First-principles data

[SG4] ZnHgCd4Se6 in P3m1: bulk modulus = 52 GPa
[HSE06] PbSnMo6 in P4/mmm: bulk modulus = 228 GPa
[PET-OMat-S (machine-learned potential)] TaWMoCo5 in Amm2: bulk modulus = 237 GPa
[SevenNet-0 (machine-learned potential)] Hf6AlGaN2 in Amm2: bulk modulus = 136 GPa
[MACE-MPA-0 (machine-learned potential)] NiCaCl4 in I4/mcm: bulk modulus = 35 GPa
[PET-OMat-S (machine-learned potential)] Mg4PdAu2 in R-3m: bulk modulus = 68 GPa
[LDA] WIrCu4 in F-43m: bulk modulus = 285 GPa
[PBEsol] TaZr2C2 in C2/c: bulk modulus = 193 GPa
[MACE-MPA-0 (machine-learned potential)] Hf3SiO in Cmcm: bulk modulus = 178 GPa
[MACE-MPA-0 (machine-learned potential)] PbSrO3 in Imma: bulk modulus = 107 GPa
[r2SCAN] half-Heusler RhThSb: bulk modulus = 120 GPa
[HSE06] Ga2Ir3V in P4/mmm, at a pressure of 5 GPa: bulk modulus = 295 GPa